an SnS-type monolayer of GeS, at +2% biaxial strain, uniform polarization reversal at fixed lattice, s is the path length over all atoms by r2SCAN+rVV10 (remark: not checked against measurements) → E_rel at s = 0.22 Å (reference: s = 0) 84.1 meV per 4-atom cell, E_rel at s = 0.51 Å (reference: s = 0) 452.1 meV per 4-atom cell, E_rel at s = 0.76 Å (reference: s = 0) 638.7 meV per 4-atom cell, E_rel at s = 1.28 Å (reference: s = 0) 279.4 meV per 4-atom cell, E_rel at s = 1.62 Å (reference: s = 0) 242.8 meV per 4-atom cell